Simulation summary

compound; case; theory; remark; result
bare Si(100), with buckled dimers (p(2×2)); "surface Si atom (bonded to 3 Si, and to Si of the adsorbate; 0.3 Å below the adsorbate-free surface's top heavy atom) beside reacted SiF4 (split into F3Si (on Si) and F (on Si)), coverage 0.85 per nm²"; HSE06 ΔSCF on r2SCAN+rVV10 geometries; "its lab check passed, but had no case like this; other products may be lower"; "Si 2p3/2 core-level binding energy (CLBE, from the surface's pre-adsorption vacuum level, aligned to one measured peak) 104.61 eV; E_B(Si 2p3/2) − E_B(substrate Si 2p3/2) 0.31 eV"
alpha-quartz silica; N-H pair (N_O–H_i), charge +1, C1 symmetry, local vibrational mode: the only one, mainly a stretch of N-H; r2SCAN; -; "Δω_harm (H→D at the defect) -896.1 cm-1; harmonic H/D frequency ratio with the defect's H replaced by D 1.368; change in harmonic vibrational frequency on ¹⁵N labelling of the ¹⁴N atom of the defect -7.3 cm-1"
clean (0001) surface of ruthenium; "O atom (in C5O5W; bonded to C; one of 3 alike) of reacted W(CO)6 (split into C5O5W (on Ru) and CO (on Ru)), 0.99 nm⁻² coverage"; RPBE ΔSCF on r2SCAN+rVV10 geometries; "its lab check passed, but had no case like this; other products may be lower"; O 1s BE (vs. E_F, one-point calibration to experiment) 532.00 eV
gas-phase reaction Ti(C5Me5)(OMe)3 + H2 → Ti(C5Me5)H(OMe)2 + MeOH; -; transition-state theory on CCSD(T)//PBE0-D3(BJ); not checked against measurements; "decadic logarithm of the rate per molecule (s⁻¹) at T = 200 °C with 100 Pa of the co-reactant -11.2; decadic logarithm of the rate per molecule (s⁻¹) at T = 300 °C with 100 Pa of the co-reactant -8.7; decadic logarithm of the rate per molecule (s⁻¹) at T = 400 °C with 100 Pa of the co-reactant -6.8"